DFT results

[RPBE] Al substituting for Ni at the Σ5 (310)[001] symmetric tilt grain boundary in CsCl-type NiAl, 1.29 solute atoms per nm² (remark: not checked against measurements): minimum E_seg with respect to an equivalent bulk NiAl site (negative if bound) = -0.88 eV